Calculated properties

We ran r2SCAN meta-GGA on RbLi₃S₂ [C2/m, #12] and found that its average Li-site bond length (first coordination sphere) is 2.657 angstrom.